According to HSE06 hybrid DFT, interstitial hydrogen close to the interface of o-HfO$_2$(100) with amorphous SiO$_2$ (within amorphous SiO$_2$, 0.8 Å off interface 2, attached to 1 O in charge state q = +1, to 2 Hf in charge state q = -1) (remark: one site in one model; the H stays a proton, with its electrons on the stack's own atoms; this method missed its lab check) has a Fermi-contact term A$_{iso}$ for Hf-177, atom of highest spin density, q = 0 of 267.3 MHz.